{"formula": "diamond cubic elemental silicon", "case": "H–Fe complex (H_i–Fe_i), charge +2, spin 3/2, about Cs symmetry, nucleus: Si with 4 Si at 2.34 to 2.36 Å, 4.79 Å from the atom with the most spin, mean of 2 alike", "xc": "HSE06", "remark": "the isotropic part lacks core polarization", "²⁹Si Fermi contact term [MHz]": -2.33, "²⁹Si anisotropic HFCC A_aniso (A∥ = A_iso + 2A_aniso) [MHz]": -0.73}